DFT results

Within PBE+D4, a (001) slab of K1 Na1 Te1 [#62] (14.1 Å film) (remark: doubtful: it includes the strain energy of another functional's geometry) is found to have a surface energy of 0.34 J m-2.
The (100) surface of RbHg2 [Imma] (5.3 Å film) was studied in MACE-MPA-0 (machine-learned potential), where its surface energy equals 0.18 J m-2.
A (001) slab of B20 CoGe [#198] (4.6 Å film) was studied in DFT-PBEsol (remark: doubtful: it includes the strain energy of another functional's geometry), where its surface energy equals 1.54 J m-2.
Within SevenNet-0 (machine-learned potential), a (10-10) slab of C2 Nb1 Si1 [#186] (8.3 Å film) is found to have a surface energy of 1.84 J m-2.
The (110) surface of PdNiGaAl [P4mm] (8.3 Å film) was studied in DFT-PBEsol, where its surface energy equals 1.36 J m-2.
Within DFT-PBE, the (11-20) surface of HfAl [P-6m2] (7.7 Å film) is found to have a surface energy of 1.42 J m-2.
A (010) slab of Ge1 Sb2 Sn1 Te5 [#8] (12.4 Å film) was studied in PET-OMAD-S (machine-learned potential), where its surface energy equals 0.15 J m-2.
A (11-20) slab of La1 Sr1 [#187] (15.4 Å film) was studied in DFT-PBEsol, where its surface energy equals 0.57 J m-2.
A (001) slab of Ga1 Nb1 Si2 [#4] (10.0 Å film) was studied in MACE-MPA-0 (machine-learned potential), where its surface energy equals 0.86 J m-2.
A (110) slab of Mo2 Ta1 [#69] (3.9 Å film) was studied in DFT-PBE, where its surface energy equals 2.94 J m-2.
Within DFT-PBE, a (001) slab of B20 RhGe [#198] (7.3 Å film) (remark: doubtful: it includes the strain energy of another functional's geometry) is found to have a surface energy of 1.05 J m-2.
Within DFT-PBEsol, a (110) slab of B2 NiAl (10.1 Å film) is found to have a surface energy of 1.80 J m-2.